First-principles data

O on C's site near the interface of nitrided SiO2 on the polar faces of 4H-SiC, 0.9 Å into 4H-SiC from interface 1, Si face (0001) of 4H-SiC against nitrided SiO₂ by HSE06 (remark: one site in one model; shallow levels aren't counted) -> thermodynamically stable charge state with EF at the 4H-SiC valence band maximum 2 e, stable charge state for EF at the 4H-SiC conduction band minimum 0.00 e